r2SCAN+rVV10 predicts that the band of the scissor of SbH2 bonded to Si (one mode per cell) at the reacting site after the step SbH3(g) → SbH2* + H* (at two bonded surface atoms (bare Si and bare Si)) on otherwise H-covered Si(110) (1.3 nm² cell) (remark: not checked against measurements; this method's intensities are noisy on Si and Ge, and weak ones by twofold or more; the product may have lower forms) has an I_IR per cell (E ⊥ surface) of 4.4 km/mol. PBEsol gives the band of the antisymmetric N-H stretch of weakly hydrogen-bonded NH2 bonded to Si (3 modes per cell) at the reacting site before the step N-H* + Hf(NEtMe)4 → N-Hf(NEtMe)3* + HNEtMe on α-cristobalite SiO2(101) surface with 4.9 NH2/nm² (1.6 nm² supercell) (remark: not checked against measurements; one of several forms of this termination; rough, from few k-points) an in-plane IR intensity per cell (x + y) of 110 km/mol.